Within DD-PBE0 on HSE06 geometries, the carbon-titanium pair (C_i–Ti_Si) in 4H-SiC (4H polytype, charge -1, spin 1/2, on the quasi-cubic site of Si, about Cs symmetry) is found to have a total spin population on the C atoms of 0.67 electrons, a total spin population on the Si atoms of 0.19 electrons and a total spin population on the Ti atoms of 0.14 electrons.
Within PBEsol on HSE06 geometries, the silicon–vacancy pair (Va_C–Si_C) in C in Fd-3m, no. 227 (charge +1, spin 1/2, about C2h symmetry) is found to have a total spin population on the C atoms of 0.97 electrons and a total spin population on the Si atoms of 0.03 electrons.